Simulation summary

| compound | space group | functional | result |
|---|---|---|---|
| Zn₄As₂P | Fd-3m | r²SCAN | electric field gradient V_zz at Zn -7.53 ×10²¹ V/m²; η_Q(Zn) 0.00; Zn quadrupolar coupling magnitude 22.2 MHz; highest Zn NQR frequency 6.66 MHz; electric field gradient V_zz at As 7.93 ×10²¹ V/m²; η_Q(As) 0.00 |
| Y₃Sc₂Ge₃ | P6₃/mcm | r²SCAN | electric field gradient V_zz at Ge 7.18 ×10²¹ V/m²; η_Q(Ge) 0.75; Ge quadrupolar coupling magnitude 34.0 MHz; highest Ge NQR frequency 5.40 MHz |
| TlMnAs3S6 | P31c | r²SCAN | electric field gradient V_zz at Tl 0.66 ×10²¹ V/m²; η_Q(Tl) 0.03; electric field gradient V_zz at Mn -1.35 ×10²¹ V/m²; η_Q(Mn) 0.00; Mn quadrupolar coupling magnitude 10.8 MHz; highest Mn NQR frequency 3.24 MHz |
| YMgAg | Pnma | r²SCAN | electric field gradient V_zz at Ag 10.0 ×10²¹ V/m²; η_Q(Ag) 0.62 |
| CaPd₆Sb₄ | P-6m2 | r²SCAN | electric field gradient V_zz at Ca -1.15 ×10²¹ V/m²; η_Q(Ca) 0.00; Ca quadrupolar coupling magnitude 1.14 MHz; highest Ca NQR frequency 0.244 MHz |
| Ba₃Fe₂ScO₉ | P-3m1 | r2SCAN+U | electric field gradient V_zz at Fe 0.69 ×10²¹ V/m²; η_Q(Fe) 0.00; electric field gradient V_zz at Sc -0.30 ×10²¹ V/m²; η_Q(Sc) 0.00; Sc quadrupolar coupling magnitude 1.60 MHz; highest Sc NQR frequency 0.343 MHz |
| C₁₃H₁₅NO₄ | P-1 | r2SCAN+rVV10 | electric field gradient V_zz at N -6.94 ×10²¹ V/m²; η_Q(N) 0.38; N quadrupolar coupling magnitude 3.43 MHz; highest N NQR frequency 2.90 MHz |
| C₁₀H₁₇IO₅ | P2₁ | r2SCAN+rVV10 | electric field gradient V_zz at I 102 ×10²¹ V/m²; η_Q(I) 0.02; I quadrupolar coupling magnitude 1704 MHz; highest I NQR frequency 511 MHz |
| CaLaCrTiO₆ | Pc | r2SCAN+U | electric field gradient V_zz at Ti 0.35 ×10²¹ V/m²; η_Q(Ti) 0.96; Ti quadrupolar coupling magnitude 2.08 MHz; highest Ti NQR frequency 0.402 MHz |
| Be₂SnGeP₄ | I-4 | r²SCAN | electric field gradient V_zz at P -8.29 ×10²¹ V/m²; η_Q(P) 0.62 |
| Sr₃Ni₆As₄P₂ | Immm | r²SCAN | electric field gradient V_zz at As 7.78 ×10²¹ V/m²; η_Q(As) 0.10; As quadrupolar coupling magnitude 58.5 MHz; highest As NQR frequency 29.3 MHz; electric field gradient V_zz at P 5.05 ×10²¹ V/m²; η_Q(P) 0.23 |
| NbPS6 | I41/acd | r2SCAN+rVV10 | electric field gradient V_zz at Nb -5.41 ×10²¹ V/m²; η_Q(Nb) 0.80; Nb quadrupolar coupling magnitude 41.9 MHz; highest Nb NQR frequency 6.60 MHz; electric field gradient V_zz at P 0.72 ×10²¹ V/m²; η_Q(P) 0.84 |
| La₄Y₄Sc | I4/mmm | r²SCAN | electric field gradient V_zz at La 2.73 ×10²¹ V/m²; η_Q(La) 0.44; La quadrupolar coupling magnitude 13.6 MHz; highest La NQR frequency 2.86 MHz; electric field gradient V_zz at Y -2.83 ×10²¹ V/m²; η_Q(Y) 0.73 |
| BaSrZnTe₃ | Pnma | r2SCAN+rVV10 | electric field gradient V_zz at Ba -2.08 ×10²¹ V/m²; η_Q(Ba) 0.58; Ba quadrupolar coupling magnitude 11.9 MHz; highest Ba NQR frequency 6.25 MHz; electric field gradient V_zz at Sr 2.60 ×10²¹ V/m²; η_Q(Sr) 0.47 |
| Sr₂FeSnO₆ | Fm-3m | r2SCAN+U | electric field gradient V_zz at Sr 0.00 ×10²¹ V/m²; electric field gradient V_zz at Fe 0.00 ×10²¹ V/m²; electric field gradient V_zz at Sn 0.00 ×10²¹ V/m²; electric field gradient V_zz at O 11.4 ×10²¹ V/m²; η_Q(O) 0.00; O quadrupolar coupling magnitude 7.05 MHz |
| CdMnPuO₆ | P-31c | r2SCAN+U | electric field gradient V_zz at O -6.79 ×10²¹ V/m²; η_Q(O) 0.64; O quadrupolar coupling magnitude 4.20 MHz; highest O NQR frequency 1.18 MHz |
| Ta2PtS5 | Cmcm | r2SCAN+rVV10 | electric field gradient V_zz at Ta 4.63 ×10²¹ V/m²; η_Q(Ta) 0.65; Ta quadrupolar coupling magnitude 355 MHz; highest Ta NQR frequency 72.7 MHz |
| Sr₂ZnMoO₆ | P2₁/c | r²SCAN | electric field gradient V_zz at Sr -3.22 ×10²¹ V/m²; η_Q(Sr) 0.58; Sr quadrupolar coupling magnitude 23.8 MHz; highest Sr NQR frequency 3.85 MHz; electric field gradient V_zz at Zn 0.33 ×10²¹ V/m²; η_Q(Zn) 0.22 |
| Ba₂Pt₆InAl | R-3m | r²SCAN | electric field gradient V_zz at Ba -6.37 ×10²¹ V/m²; η_Q(Ba) 0.00; Ba quadrupolar coupling magnitude 36.3 MHz; highest Ba NQR frequency 18.2 MHz; electric field gradient V_zz at In -22.9 ×10²¹ V/m²; η_Q(In) 0.00 |
| GdHBrCl | P-3m1 | r2SCAN+rVV10 | electric field gradient V_zz at Cl 0.23 ×10²¹ V/m²; η_Q(Cl) 0.03; Cl quadrupolar coupling magnitude 0.461 MHz; highest Cl NQR frequency 0.231 MHz |
| Ca₂Cu₂Ge₃ | Cmcm | r²SCAN | electric field gradient V_zz at Cu 1.48 ×10²¹ V/m²; η_Q(Cu) 0.96; Cu quadrupolar coupling magnitude 7.88 MHz; highest Cu NQR frequency 4.51 MHz |
| C₄H₁₄Cl₄CuN₂ | P2₁/c | r2SCAN+rVV10 | electric field gradient V_zz at N 1.49 ×10²¹ V/m²; η_Q(N) 0.31; N quadrupolar coupling magnitude 0.736 MHz; highest N NQR frequency 0.609 MHz; electric field gradient V_zz at Cu -9.68 ×10²¹ V/m²; η_Q(Cu) 0.08 |
| Ba₂Sr₂BiSbO | I4mm | r2SCAN+rVV10 | electric field gradient V_zz at Sr -9.38 ×10²¹ V/m²; η_Q(Sr) 0.12; Sr quadrupolar coupling magnitude 69.2 MHz; highest Sr NQR frequency 11.5 MHz; electric field gradient V_zz at Bi -0.68 ×10²¹ V/m²; η_Q(Bi) 0.00 |
| RbInSnBr6 | P312 | r2SCAN+rVV10 | electric field gradient V_zz at Rb -0.75 ×10²¹ V/m²; η_Q(Rb) 0.00; Rb quadrupolar coupling magnitude 2.41 MHz; highest Rb NQR frequency 1.20 MHz; electric field gradient V_zz at In -0.55 ×10²¹ V/m²; η_Q(In) 0.00 |
| GdO(OH) | P2₁/m | r²SCAN | electric field gradient V_zz at Gd -3.60 ×10²¹ V/m²; η_Q(Gd) 0.11; Gd quadrupolar coupling magnitude 111 MHz; highest Gd NQR frequency 55.4 MHz; electric field gradient V_zz at H 4.53 ×10²¹ V/m²; η_Q(H) 0.00 |
| ZrNi4Ga | F-43m | r²SCAN | electric field gradient V_zz at Zr 0.00 ×10²¹ V/m²; electric field gradient V_zz at Ni -5.20 ×10²¹ V/m²; η_Q(Ni) 0.00; Ni quadrupolar coupling magnitude 20.4 MHz; highest Ni NQR frequency 10.2 MHz; electric field gradient V_zz at Ga 0.00 ×10²¹ V/m² |
| Hf₂Fe₂Al | Cmmm | r²SCAN | electric field gradient V_zz at Al -2.53 ×10²¹ V/m²; η_Q(Al) 0.01; Al quadrupolar coupling magnitude 8.96 MHz; highest Al NQR frequency 2.69 MHz |
| Ra₂CdB₆O₁₂ | R-3 | r²SCAN | electric field gradient V_zz at Ra 22.0 ×10²¹ V/m²; η_Q(Ra) 0.00; electric field gradient V_zz at Cd -4.12 ×10²¹ V/m²; η_Q(Cd) 0.00; electric field gradient V_zz at B 2.56 ×10²¹ V/m²; η_Q(B) 0.65 |
| NaScSn₂Cl₈ | P2/m | r2SCAN+rVV10 | electric field gradient V_zz at Na 0.71 ×10²¹ V/m²; η_Q(Na) 0.67; Na quadrupolar coupling magnitude 1.78 MHz; highest Na NQR frequency 0.953 MHz; electric field gradient V_zz at Sc -1.29 ×10²¹ V/m²; η_Q(Sc) 0.44 |
| SrPtAuIn₂ | P4/nmm | r²SCAN | electric field gradient V_zz at Sr 1.49 ×10²¹ V/m²; η_Q(Sr) 0.00; Sr quadrupolar coupling magnitude 11.0 MHz; highest Sr NQR frequency 1.84 MHz |
| RbLiBr₂ | Cmcm | r2SCAN+rVV10 | electric field gradient V_zz at Rb -1.02 ×10²¹ V/m²; η_Q(Rb) 0.60; Rb quadrupolar coupling magnitude 3.29 MHz; highest Rb NQR frequency 1.74 MHz; electric field gradient V_zz at Li -0.035 ×10²¹ V/m²; η_Q(Li) 0.64 |
| Sc3P2S | Immm | r²SCAN | electric field gradient V_zz at P 0.28 ×10²¹ V/m²; η_Q(P) 0.49; electric field gradient V_zz at S -0.53 ×10²¹ V/m²; η_Q(S) 0.82; S quadrupolar coupling magnitude 0.893 MHz; highest S NQR frequency 0.494 MHz |